DFT results

When tetragonal NbNi2Al3(110) surface in P4/mmm (slab thickness = 4.0 Å) is calculated with r2SCAN meta-GGA, the N(E) within ~0.2 eV of E_F is 0.566 states/eV per atom. We ran DFT (PBEsol) on a (110) slab of MoRu2Al (~8 Å thick, outermost Ru replaced by Pt) and found that its N(E) within ~0.2 eV of E_F is 0.661 states/eV per atom. We ran MS1 on the point defect Hg_Ag in orthorhombic AgS2 in Fmmm (1 in every 10 substituted) and found that its N(E) within ~0.4 eV of E_F is 0.168 states/eV per atom. We ran GAM on the neutral point defect C_i in orthorhombic Sc4PdGa3 in Pmm2 (32 atoms per supercell) and found that its N(E) within ~0.4 eV of E_F is 0.787 states/eV per atom. When orthorhombic SrLaCo(001) surface in Cmcm (slab thickness = 9.8 Å) is calculated with rMS-RPBEl (remark: doubtful: it includes the strain energy of another functional's geometry), the surface energy σ is 0.5 J/m2. When orthorhombic Ti2Ta2N3 in Fmmm is calculated with DFT (PBEsol), the N(E) within ~0.4 eV of E_F is 0.456 states/eV per atom. We ran DFT (PBEsol) on hexagonal TaSn2 in P6222 and found that its N(E) within ~0.2 eV of E_F is 0.504 states/eV per atom. We ran HSE06 hybrid DFT on orthorhombic TaMoB in Cmcm and found that its N(E) within ~0.2 eV of E_F is 0.258 states/eV per atom.